DFT-r2SCAN run on Mo [No. 229], interstitial O-O pair, supercell of 108 sites, d(O–O) = 2.45 Å, no host neighbors in common, CN(O–Mo) = 4 each finished: change in the relaxation volume on pairing = 1.6 Å³, largest displacement of a host atom = 0.32 Å, Bader charge of O = -1.23 e, shortest O-Mo distance = 1.94 Å
DFT-r2SCAN run on Ir [Fm-3m], Si-O pair (Si on Ir's site and O off-centre on a vacant Ir site), 108-site supercell, 4.26 Å apart, on lattice sites 4.72 Å apart, sharing 1 host neighbour, O beside 3 Ir finished: change in the relaxation volume on pairing = 0.4 Å³, largest displacement of a host atom = 0.22 Å, Bader charge of Si = 1.04 e, shortest Si-Ir distance = 2.54 Å, displacement of Si off the lattice site = 0.03 Å, Bader charge of O = -0.80 e
DFT-r2SCAN run on Cu [Fm-3m], V-C pair (V on Cu's site and interstitial C), 108-site supercell, 3.06 Å apart, sharing 3 host neighbours, C beside 6 Cu finished: change in the relaxation volume on pairing = -0.2 Å³, largest displacement of a host atom = 0.16 Å, Bader charge of V = 1.03 e, shortest V-Cu distance = 2.55 Å, displacement of V off the lattice site = 0.03 Å, Bader charge of C = -0.94 e
DFT-r2SCAN run on Ru [P63/mmc], Cl-H pair (Cl off-centre on a vacant Ru site and interstitial H), 96-site supercell, 2.37 Å apart, sharing no host neighbours, Cl beside 3 Ru, H beside 5 Ru finished: change in the relaxation volume on pairing = -0.2 Å³, largest displacement of a host atom = 0.13 Å, Bader charge of Cl = -0.46 e, shortest Cl-Ru distance = 2.23 Å, displacement of Cl off the lattice site = 0.60 Å, Bader charge of H = -0.21 e
DFT-r2SCAN run on Ag [No. 225], substitutional In-Ni pair (both on Ag sites), cell with 108 lattice sites, actual separation 4.12 Å, nominal site separation 4.11 Å, 4 mutual host neighbours finished: change in the relaxation volume on pairing = 0.7 Å³, largest displacement of a host atom = 0.07 Å, Bader charge of In = 0.48 e, shortest In-Ag distance = 2.92 Å, displacement of In off the lattice site = 0.01 Å, Bader charge of Ni = 0.06 e
DFT-r2SCAN run on Co [No. 225], interstitial N paired with Ti substituting for Co, cell with 108 lattice sites, defect–defect distance 3.08 Å, 3 bridging host atoms, N 6-fold coordinated to Co finished: change in the relaxation volume on pairing = -0.4 Å³, largest displacement of a host atom = 0.12 Å, Bader charge of Ti = 1.32 e, shortest Ti-Co distance = 2.51 Å, displacement of Ti off the lattice site = 0.05 Å, Bader charge of N = -1.21 e
DFT-r2SCAN run on Nb [No. 229], interstitial H paired with interstitial N, 108-site supercell, H–N distance 2.17 Å, 3 shared host neighbors, H coordinated by 4 Nb and N by 6 Nb finished: change in the relaxation volume on pairing = 0.0 Å³, largest displacement of a host atom = 0.40 Å, Bader charge of H = -0.64 e, shortest H-Nb distance = 1.82 Å, Bader charge of N = -1.67 e, shortest N-Nb distance = 2.02 Å